Simulation summary

Calculations on a Pt interstitial in orthorhombic ZrO2 (zirconium dioxide) (Pca21, no. 29) with r2SCAN (remark: the guest may have taken a host atom's site; this charge state isn't settled) yield a distance from the Pt atom to its nearest neighbour, O (charge -2) of 2.35 Å.